First-principles data

Crystal	Symmetry	Functional	Result
BaBi6O4(AsO4)4	P-1, No. 2	HSE06	calculated direct band gap 4.71 eV; calculated band gap with SOC 4.16 eV; calculated SOC-corrected minimum direct gap 4.19 eV
Y2B5	P21/c, No. 14	r²SCAN	mean Bader charge on yttrium atoms 1.63 e; mean Bader charge on boron atoms -0.65 e
V2PdPt3	Cmmm, No. 65	r²SCAN	mean Bader charge on vanadium atoms 1.25 e; mean Bader charge on palladium atoms -0.20 e; mean Bader charge on platinum atoms -0.76 e
K4Ge(P2S6)2	C2/c, No. 15	r2SCAN+rVV10 shifted to the HSE06 gap	n∞ 2.16; ε∞ 4.67; n(589 nm) 2.26; long-wavelength Δn 0.195; birefringence at 589 nm 0.228; Abbe value 15
MgZn2Br6·6H2O	Immm	r2SCAN+rVV10 shifted to the HSE06 gap	n∞ 1.69; ε∞ 2.85; n(589 nm) 1.71; long-wavelength Δn 0.026; birefringence at 589 nm 0.026; Abbe value 36
HfNiPdSn	F-43m, No. 216	r²SCAN	first-neighbor distance r(Hf–Ni) 2.78 angstrom; first-neighbor distance r(Hf–Pd) 2.78 angstrom; first-neighbor distance r(Ni–Sn) 2.78 angstrom
SrZn2Ge2	P4/nmm, No. 129	r²SCAN	Drude plasma frequency 5.19 eV; Fermi-surface rms average of vF 10.3 ×10⁵ m/s; ρ0 × λ 20.8 ×10⁻¹⁶ Ω m²; minimum plasma frequency 1.62 eV; ħω_p (max) 6.25 eV; electrical resistivity times electron mean free path (ρ·λ) for transport along the best axis 14.7 ×10⁻¹⁶ Ω m²
Ba2InSnO6	Fm-3m, No. 225	r²SCAN	size of the spin moment per oxygen atom with spin-orbit interaction included 0.17 μ_B; net spin magnetic moment including spin–orbit interaction 1.00 μB per formula unit
MgCoB	P4/nmm, No. 129	r²SCAN	spectral extent of optical hyperbolicity 0.00 eV; mean imaginary part of the interband dielectric function from 800 to 2500 nm 29
SrMnTeO6	P312, No. 149	r2SCAN+U	size of the spin moment per manganese atom with spin-orbit interaction included 2.62 μ_B
CuMnS2	Pmma	r²SCAN	Cu 3d partial density of states at the Fermi level per eV per Cu atom 0.20; Mn 3d partial density of states at the Fermi level per eV per Mn atom 0.23; S 3p partial density of states at the Fermi level per eV per S atom 0.30
beta-Sn2P2O7	P-1	r²SCAN	me* at 17° from [110] 0.79 m_0; electron effective mass at 26° from the normal to the bc plane 0.94 m_0; electron effective mass in a direction tilted 6 degrees from the c axis 2.6 m_0
NH4Ti(C2O4)2·2H2O	P6422	r2SCAN+U+rVV10	first-neighbor distance r(H–O) 0.97 angstrom; first-neighbor distance r(N–H) 1.03 angstrom; first-neighbor distance r(C–O) 1.25 angstrom; first-neighbor distance r(Ti–O) 2.11 angstrom
Y3Zn2In9	Immm, No. 71	r²SCAN	spectral extent of optical hyperbolicity 0.00 eV; mean imaginary part of the interband dielectric function from 800 to 2500 nm 61
CuPt3O6	Cmmm	r²SCAN	d ln μ/d ln V of the magnetic moment μ 0.31; incompressibility K 218 GPa
RbUO3Cl	P21/m, No. 11	r²SCAN	O 2p orbital occupancy per atom 4.4; O 2p-band center vs. VBM (occupied states) -2.55 eV; Cl 3p orbital occupancy per atom 5.5; Cl 3p-band center vs. VBM (occupied states) -1.67 eV
LiEu2H4	I4/mmm, No. 139	r²SCAN	CIELAB lightness 60; CIELAB a* 0.00; CIELAB b* 7; C*ab 7
CaYPd2Si4	Amm2, No. 38	r²SCAN	volume 18.2 Å^3/atom
FeInF6	P-31c, No. 163	r2SCAN+U	slope of Eg versus pressure -18.1 meV/GPa; calculated volume deformation potential of the band gap aV 0.76 eV; calculated volume deformation potential of the minimum direct band gap 0.34 eV; d ln μ/d ln V of the magnetic moment μ -0.01; incompressibility K 41.9 GPa
CrMnAl24	C2/m	r²SCAN	d ln μ/d ln V of the magnetic moment μ 7.23; incompressibility K 80.8 GPa
MgRh6Ga5	Immm, No. 71	r²SCAN	R(450 nm) 47 %; R(550 nm) 47 %; R(633 nm) 47 %; R(650 nm) 47 %
Ti3Sb2(PO4)6	R3	r²SCAN	density 3.42 g/cm³
SrZnGa2Sn	Imm2, No. 44	r²SCAN	Zn 3d orbital occupancy per atom 9.9; mean energy of the filled zinc 3d states measured from the Fermi level -7.87 eV; Ga 4s orbital occupancy per atom 1.4; mean energy of the filled gallium 4s states measured from the Fermi level -6.20 eV; Ga 4p orbital occupancy per atom 2.5; mean energy of the filled gallium 4p states measured from the Fermi level -3.22 eV
Li3Ba6I14	P3, No. 143	r2SCAN+rVV10	E_form -1.85 eV per atom